Computed values

- Pt1 Sc1 Zn1 (Cmcm), neutral boron interstitial (Bᵢ), relative to the pure elements, supercell of 36 atoms: DFT-PBEsol formation energy E_f 1.46 eV
- ordered Hf₀.₅Ti₃.₅CN (Pmm2), neutral vacant titanium site (Va_Ti) (site 2 of 5), relative to the pure elements, supercell of 36 atoms: r²SCAN+SOC (remark: doubtful: it includes the strain energy of another functional's geometry) formation energy E_f 4.05 eV
- Nb8 Pd1 (I4/mmm), neutral palladium on the niobium site (Pd_Nb) (8-fold site), 27-atom supercell, Pd-rich conditions: r²SCAN-L (remark: doubtful: it includes the strain energy of another functional's geometry) formation energy E_f -0.20 eV
- Ba2 Ca1 O6 U1 (P2₁/c), neutral vacant uranium site (Va_U), relative to the pure elements, supercell of 40 atoms: MACE-MPA-0 (machine-learned potential) formation energy E_f 20.83 eV